Calculated properties

Q: What does r²SCAN+rVV10 give for a surface Hf atom (bonded to 6 O, and to Cl of the adsorbate; 1.6 Å below the adsorbate-free surface's top heavy atom; one of 2 alike) beside intact adsorbed SOCl2 on OH-terminated m-HfO₂(1̄11) (terminal OH: 2.3 nm⁻², bridging OH: 2.3 nm⁻²) (coverage 0.76 per nm²) (remark: partly dissociated, with a bond stretched by over 18%; at best metastable, as a reacted form is lower)?
A: The d_min(Hf–O) is 1.96 angstrom, the longest Hf–O bond length is 2.52 angstrom and the Hf–Cl bond length to the adsorbate is 2.53 angstrom.